Formula, Space group, System, Theory, Remark, Result
hydroxylated α-cristobalite SiO2(101) with 4.9 single silanols per nm², -, "reaction O-V(NMe2)3* → O-VH(NMe2)2* + MeN=CH2 (β-hydride elimination; following O-H* + V(NMe2)4 → O-V(NMe2)3* + HNMe2; the grafted V is bonded to one O of the surface), slab model with a 1.63 nm² lateral cell", transition-state theory on HSE06-D3(BJ)//r2SCAN+rVV10, not checked against measurements; the products lie above the transition state; the reference surface isn't in its lowest form, "log10 of the rate constant of crossing the barrier in s⁻¹ (from the start of the path, 100 °C) -17.9; log10 of the rate constant of crossing the barrier in s⁻¹ (from the start of the path, 200 °C) -11.4; log10 of the rate constant of crossing the barrier in s⁻¹ (from the start of the path, 300 °C) -7.2; log10 of the rate constant of crossing the barrier in s⁻¹ (from the start of the path, 400 °C) -4.3"
cubic GaAs (gallium arsenide), F-43m, "substitutional Mg on the Ga site at the Ga-core vacancy-type Frank partial, b = 1/3⟨111⟩, ξ = ⟨110⟩, SF plane (111), best core geometry from the search, supercell length 16.0 Å per defect along the line", dielectric-dependent r2SCAN hybrid on r2SCAN geometries, "the same calculation in r2SCAN missed its lab check in Si; includes the potential of a charged line, which depends on the cell", "binding energy to the dislocation (positive if they attract, charge -1) 0.70 eV"
WS2 (tungsten disulfide), -, "lattice W atom given an initial recoil energy, 2H form, one trajectory with 15.7 eV transferred to an atom bound to 6 sulfur atoms, supercell of 150 atoms at 0 K on the r2SCAN+rVV10 lattice, initial momentum approx. 3° off [0001] and 48° off the direction toward a bonded neighbour, its line passing 0.2 Å from the S site 4.7 Å further on", r2SCAN molecular dynamics, -, potential energy over the perfect crystal's (at 10.93 fs) 2.40 eV; potential energy over the perfect crystal's (at 13.96 fs) 3.41 eV; potential energy over the perfect crystal's (at 20.58 fs) 4.84 eV; potential energy over the perfect crystal's (at 28.28 fs) 5.59 eV; potential energy over the perfect crystal's (at 45.9 fs) 9.57 eV; potential energy over the perfect crystal's (at 61.82 fs) 11.58 eV
"oxalic-acid-induced cleavage of the Zn-O bond in the Zn(OH)(H2O)2-OSn(OH)3 cluster model of an In, Ga, Zn or Sn oxide (e.g. IGZO or ITO), in aqueous solution", -, "3 extra explicit H2O, [etchant] = 1 M, incoming ligand coordinates to the metal first", ωB97M-V/SMD//B3LYP-D4, "this method missed its lab check; the change with temperature is unreliable; the metal has fewer neighbors than in many solids, so may react far more easily than its film; the metal may hold too few waters; ωB97M-V's barriers on metals are below measured ones; forms with a further bridge, which can be much lower, were left out", "Gibbs energy barrier at 80 °C (largest rise from the reactants or any minimum reached first) 9.7 kJ/mol; log10 of the Eyring rate per bond in s⁻¹ (80 °C, 1 mol/L of etchant) 11.4"